Simulation summary

| Compound | Space group | System | Functional | Remark | Result |
|---|---|---|---|---|---|
| Zn2SiS4 | I-42m | temperature: 300 | Boltzmann equation in PBEsol | - | average phonon thermal conductivity at 300 K from Boltzmann transport with the PBEsol functional 12.07 W/mK; PBEsol Boltzmann-transport lattice thermal conductivity κl along the lowest-κ direction at 300 K 10.83 W/mK; lattice thermal conductivity anisotropy κ_max/κ_min at 300 K (PBEsol, BTE) 1.34; mean frequency-normalised phonon broadening at 300 K from Boltzmann transport with the PBEsol functional 1.52 %; relative contribution of phonon coherences to the lattice thermal conductivity at 300 K (BTE, PBEsol) 0.77 % |
| Cs2SiAs2 | Ibam | temperature: 300 | Boltzmann equation in PBEsol | - | average phonon thermal conductivity at 300 K from Boltzmann transport with the PBEsol functional 0.90 W/mK; PBEsol Boltzmann-transport lattice thermal conductivity κl along the lowest-κ direction at 300 K 0.37 W/mK; lattice thermal conductivity anisotropy κ_max/κ_min at 300 K (PBEsol, BTE) 4.98; mean frequency-normalised phonon broadening at 300 K from Boltzmann transport with the PBEsol functional 3.60 %; relative contribution of phonon coherences to the lattice thermal conductivity at 300 K (BTE, PBEsol) 8.00 % |
| alpha-Ga4GeO8 | C2/m | temperature: 300, grain: 20 | Boltzmann equation in PBEsol | - | average phonon thermal conductivity at 300 K from Boltzmann transport with the PBEsol functional 13.90 W/mK; PBEsol Boltzmann-transport lattice thermal conductivity κl along the lowest-κ direction at 300 K 8.68 W/mK; lattice thermal conductivity anisotropy κ_max/κ_min at 300 K (PBEsol, BTE) 2.41; mean frequency-normalised phonon broadening at 300 K from Boltzmann transport with the PBEsol functional 1.44 %; relative contribution of phonon coherences to the lattice thermal conductivity at 300 K (BTE, PBEsol) 2.52 %; PBEsol mean LTC in 20 nm grains at 300 K from Boltzmann transport theory 5.09 W/mK |
| rock-salt YN | Fm-3m | temperature: 300 | Boltzmann equation in PBEsol | without scattering by electrons | average phonon thermal conductivity at 300 K from Boltzmann transport with the PBEsol functional 21.09 W/mK; PBEsol Boltzmann-transport lattice thermal conductivity κl along the lowest-κ direction at 300 K 21.09 W/mK; lattice thermal conductivity anisotropy κ_max/κ_min at 300 K (PBEsol, BTE) 1.00 |